First-principles data

MgCdZn$_{6}$O$_{8}$ (Cm); DFT (PBEsol); mass per unit volume: 5.557 g/cm3; mean NN distance: 1.977 angstrom; length of lattice vector a: 10.54 angstrom; cell parameter along the b axis: 6.554 angstrom; cell length c: 7.735 angstrom; angle β between the conventional lattice vectors a and c: 132.7 °
Co3S4 (Fd-3m), Ni substituting for Co (4-fold site), 8.33% Ni; DFT-LDA; density of states within about 0.4 eV of the Fermi energy: 0.549 states/eV per atom